First-principles data

| Compound | Symmetry | Case | Method | Remark | Log10 of Sb's tracer diffusion coefficient (or its upper limit) at 1000 K with 2% of its sites empty, in dynamics under a universal potential [cm²/s] |
|---|---|---|---|---|---|
| Ba$_{11}$Sb$_{10}$ | #71 | element: Sb, temperature: 1000, vacancies: 2 | PET-MAD, by classical dynamics | an upper limit | -7.84 |